Crystal; Symmetry; Method; Result
In₂CrZr₂S₆; C2/m, No. 12; r2SCAN meta-GGA; "minimum Cr–S interatomic distance 2.45 Å; minimum Zr–S interatomic distance 2.56 Å; minimum In–S interatomic distance 3.09 Å"
C₁₄H₂₈Cu₂O₂₀; P-1, No. 2; r²SCAN+rVV10; "effective density of states in the valence band at 300 K 4.9e+20 cm^-3; energy separation to the next valence band of the same spin 0.02 eV; splitting between the highest spin-up and highest spin-down valence states 0.11 eV"
K₂PaSi₃O₉; P6₃/m, No. 176; r2SCAN meta-GGA; E_form -3.05 eV/atom
MgIr₅; R32, No. 155; r2SCAN meta-GGA; "volume-specific absorption cross-section σ_abs/V of a small sphere in H₂O (400–700 nm) 8.9 μm²/μm³; volume-specific absorption cross-section σ_abs/V of a small sphere in H₂O (700–1350 nm) 3.0 μm²/μm³"
Mn3OF8; Cc; r²SCAN+U shifted to the HSE06 gap; "n(0) 1.92; high-frequency dielectric constant 3.70; index of refraction at 589 nm 2.11; birefringence Δn at long wavelengths 0.138; double refraction for 589 nm light 0.159; photon energy hν at the 1 per micron onset of direct absorption 2.54 eV"
CuPO₃F·2H₂O; P2₁/c, No. 14; r²SCAN+rVV10; "E_above_hull 0.0 meV atom⁻¹; cohesive energy of the solid 4.23 eV/atom; ρ 2.74 g cm⁻³"
Ba₂HgZnO₂Se₂; P3m1, No. 156; HSE06 hybrid DFT; calculated VBM–CBM gap 1.87 eV
Rh₂CrSb; I4/mmm, No. 139; r2SCAN meta-GGA; "bare plasma frequency ω_pl 2.43 eV; root mean square (RMS) electron velocity on the Fermi surface 2.41 ×10⁵ m/s; resistivity–mean free path product (ρλ) 25.0 ×10⁻¹⁶ Ω m²; min. plasma freq. 2.41 eV; ħω_p (max) 2.45 eV; resistivity scaling figure of merit ρλ for the best axis 24.2 ×10⁻¹⁶ Ω m²"